First-principles data

| crystal | space group | system | functional | remark | result | measured |
|---|---|---|---|---|---|---|
| Pb3SnS4 | P4/mmm | - | PET-OMAD-S (machine-learned potential) | - | volume 25.2 Å³ per atom | - |
| PtCl2Br2 | No. 10 | - | HSE06+D3(BJ) | doubtful | lowest optical phonon at the zone centre (negative if imaginary) 54.24 cm⁻¹ | - |
| Ru2Al3 | No. 139 | strained +3.38% in shear between [100] and [001] | HSE06 | - | lowest optical phonon at the zone centre (negative if imaginary) 146.8 cm⁻¹ | - |
| rhombohedral tungsten disulphide | - | - | MS0 | - | calculated smallest direct gap 1.945 eV | smallest direct gap = 2.06 eV (3R, 77 K, A exciton transition energy, exciton binding not added) |